First-principles data

Formula & Symmetry & Case & Theory & Remark & Result \\
\hline
gas-phase dissociative electron attachment e⁻ + InMe(NMe2)2 → In(NMe2)2 + CH3⁻ & - & - & ωB97M-V//ωB97X-D3(BJ) & not checked against measurements & thermodynamic energy threshold E$_{thr}$ at 0 K 2.68 eV \\
Cu2O(100) with 5.6 bridging OH per nm² (a model of copper's native oxide) & - & reaction O-[C4H12NSi]* + Ru(EtCp)2 → O-Ru(EtCp)* + [C4H12NSi]EtCp (Ru(EtCp)2 = bis(ethylcyclopentadienyl)ruthenium) at a full inhibitor layer of bis(dimethylamino)dimethylsilane (bound by SiMe2(NMe2)2 + H* → SiC4H12N* + C2H7N; 1.4 per nm²), less one molecule per cell,, 1.43 nm² cell & optB88-vdW//r2SCAN+rVV10 & not checked against measurements; from a constrained structure, not a true saddle & transition-state energy referenced to the reactants at infinite separation 3.35 eV; surface reaction barrier starting from the adsorbed state 4.79 eV \\
substitutional N on the O site in amorphous In-Ga-O (In:Ga = 1:1) & - & O site with Ga–O = 1.83 Å and In–O = 2.09, 2.10 Å before defect formation & HSE & a learned potential made the glass; not checked against measurements, and a related check on crystals missed; a single hole may be bound too weakly; one site in one model; includes a lasting rearrangement of the glass & effective two-electron correlation energy (U_eff) 1.51 eV \\
bare Cu(111) & - & reaction HfCp(NMe2)3 → C11H22HfN3* + H* (by C-H scission; HfCp(NMe2)3 = (cyclopentadienyl)tris(dimethylamido)hafnium) at a full inhibitor layer of diethyl sulfide (bound by Et2S → C4H9S* + ½ H2; 2.7 per nm²), 1.48 nm² cell, gas at 10 Pa & transition-state theory on r2SCAN+rVV10 & not checked against measurements; an unconfirmed saddle; with estimated vibrations & activation energy of the reaction from the adsorbed state, from the local Arrhenius slope at 250 °C 1.26 eV; base-10 logarithm of the Arrhenius A factor for reaction from the adsorbed precursor state in s⁻¹ at 250 °C 12.7; log10(k/s⁻¹) from the adsorbed state at 250 °C 0.6; lg of the reactive collision probability at the surface at 250 °C -12.5 \\
amorphous In-Ga-Zn-O (In:Ga:Zn = 1:3:6) & - & Zn atom (neighbours O at 1.85, 1.88 and 1.92 Å; nearest metal Zn at 2.89 Å; 4.51 Å from the defect) at an O vacancy (charge +1; the missing O was bonded to 2 Ga and 1 Zn; nearest metals Ga at 1.7 Å, Ga at 1.7 Å, Zn at 2.0 Å, Zn at 3.1 Å and Zn at 3.5 Å) & LAK on r2SCAN geometries & a learned potential made the glass; this form is never the stable one in HSE06 & s-like net spin within the atom's PAW radius 0.003 electrons; p-orbital spin population in the atom's PAW sphere 0.003 electrons; on-site d spin population (PAW sphere) 0.001 electrons \\
monoclinic zirconia & P2$_{1}$/c & Al on the Zr site, charge +1, spin 1, about C1 symmetry, nucleus: O with 3 Zr at 2.15 to 2.23 Å, 2.6 Å from the atom with the most spin & r2SCAN on HSE06 geometries & a lower, rearranged state exists & quadrupolar coupling constant χ of oxygen-17 -11.1 MHz; local spin population from Voronoi analysis 0.694 electrons \\
Si(100)(2×1) with H–Si–Si–H dimers after taking up 1.7 × 10¹⁴ HCl/cm² & - & recoil ejection of SiH2 from the surface, whole SiH$_{2}$ group kicked along the outward surface normal, 2 Si–Si bonds to the surface, group's Si atom 1.82 Å below the topmost atom, 1.18 nm² cell, 0 K & r²SCAN & - & mean length of its Si-Si bonds to the surface (before the kick) 2.35 Å; mean Si-H bond length within the group (before the kick) 1.48 Å; net Bader charge on the group before the kick 0.02 e \\
gaseous Ta(NtBu)(NEt2) & - & name: (tert-butylimido)(diethylamido)tantalum & ωB97X-D3(BJ) & - & shortest centre–ligand Ta–N bond distance 1.745 Å; largest Ta–N separation between centre and ligand 1.938 Å; nitrogen–tantalum–nitrogen angle 108 deg \\
MoSi2 & I4/mmm & free-standing 1.17 nm thick (001) film, 9 atomic layers, both faces Si-terminated and cut 1.29 Å above the next Mo layer, 300 K, current along [110] & RPBE on rescaled r2SCAN geometries & not checked against measurements & ballistic conductance per unit width 3.76 G₀/nm; ballistic Landauer conductance per cross-sectional area G/A 0.246 ×10¹⁵ S/m²; specific ballistic conductance (G/A) divided by its bulk value 2.12; σ/σ$_{bulk}$ (same constant τ) 1.86 \\
bimolecular gas-phase abstraction step SiCl$_{3}$ + TiBr$_{4}$ → SiBrCl$_{3}$ + TiBr$_{3}$ & - & - & ωB97X-D3(BJ) & - & ΔS$_{rxn}$ at 298 K and 1 bar 9.6 J/(mol K); ZPE contribution to the enthalpy of reaction 0.9 kJ mol⁻¹ \\
monoclinic β-Ga$_{2}$O$_{3}$ (C2/m) with 2.78% of the O atoms replaced by Cl (1.6×10²¹ cm⁻³) & - & periodic array of neutral dopants, site beside 3 Ga (1 of them tetrahedral), at the undoped r2SCAN lattice, lowest competing form, moved to the site beside 4 Ga, site symmetry m & r²SCAN & not checked against measurements & energy relative to the preferred form with site symmetry m 0.65 eV; mean radius R$_{1}$ of the first coordination shell of Cl 2.409 Å; minimum nearest-neighbor bond length d$_{min}$ of Cl 2.346 Å; longest Cl nearest-neighbor bond length 2.450 Å; deviation of the chlorine position from the ideal site 0.35 Å \\
amorphous HfO2 on amorphous SiO2 & - & O atom (bonded to 1 H at 0.97 Å, 1 Si at 1.71 Å and 1 Hf at 2.21 Å; bonded to the added H; 0.9 Å into the amorphous SiO2 from the interface) at interstitial H (charge +1; 1.7 Å into the amorphous SiO2 from the interface) in a stack & HSE06 ΔSCF & atoms' shifts narrowly missed their lab check; one small model of the interface & O 1s core-level shift relative to the same atom in the defect-free structure 3.40 eV \\
InGaZnO$_{4}$ (amorphous, low density, 5.53 g/cm³) & - & O atom (bonded to 1 In, 1 Ga and 1 Zn; 3.94 Å from the defect) at an O vacancy (charge 0; the missing O was bonded to 3 In and 1 Ga; nearest metals In at 2.2 Å, Ga at 2.2 Å, In at 2.4 Å, In at 2.8 Å and In at 3.0 Å) & HSE06 on r2SCAN geometries & such values missed their lab check; a learned potential made the glass & ¹⁷O quadrupolar coupling constant C_Q 5.06 MHz \\
gas-phase reaction RhF5 → RhF4 + F & - & - & RPBE//PBE0-D3(BJ) & not checked against measurements & enthalpy of reaction at 298 K 180.1 kJ mol⁻¹ \\
gaseous BCl3(OMe2) & - & name: trichloro(dimethyl ether)boron & binary-encounter-Bethe (BEB) theory on Hartree-Fock orbitals with an ωB97M-V threshold & not checked against measurements & ⟨σ$_{ion}$ v⟩ for Maxwellian electrons at kT_e = 2 eV 2.9e-16 m³/s; ⟨σ$_{ion}$ v⟩ for Maxwellian electrons at kT_e = 3 eV 2.8e-15 m³/s; ⟨σ$_{ion}$ v⟩ for Maxwellian electrons at kT_e = 5 eV 2e-14 m³/s; ⟨σ$_{ion}$ v⟩ for Maxwellian electrons at kT_e = 10 eV 1.1e-13 m³/s \\
COOH adsorbed on Ru(0001) precovered with 1.3 PhEt per nm² & - & 1.59 nm² cell, PhEt: ethylbenzene & RPBE//rev-vdW-DF2 & the same calculation in rev-vdW-DF2 missed its lab check on clean surfaces; the clean surface's cell may differ in width & adsorption energy difference from the bare surface (positive if weaker) -0.13 eV \\